PBEsol run on CoMoTi (Ima2), Ni atom occupying a Co lattice site, site fraction 1/8 finished: D(E) averaged from about 0.4 eV below to about 0.4 eV above E_F = 1.062 states/eV per atom
rev-vdW-DF2 run on Sn2SSe3 (Pm), sheet, 2 layers (remark: doubtful) finished: ionisation energy = 6.34 eV
r2SCAN run on lime (CaO), (001) surface plane, d_slab = 7.2 Å finished: EA = 0.89 eV [experiment: CaO (Fm-3m): electron affinity 1 eV]
SevenNet-0 (machine-learned potential) run on Li2F (P-3m1), (11-20) surface plane, d_slab = 4.3 Å finished: surface energy = 0.34 J/m²
HSE06 run on Sn3HfTe8, 2D sheet (remark: doubtful: this k-mesh is coarse for a metal) finished: E_vac − E_F = 5.45 eV
r2SCAN run on ordered GaAs0.4Sb0.6 (Imm2), (100) surface plane, d_slab = 6.3 Å finished: calculated bandgap = 0.39 eV
PBE run on NaKTe (Pnma), (001) surface plane, d_slab = 14.1 Å finished: ionisation energy = 3.55 eV
MACE-MPA-0 (machine-learned potential) run on SnInPd (P3m1), (11-20) surface plane, d_slab = 6.8 Å finished: surface energy = 0.54 J/m²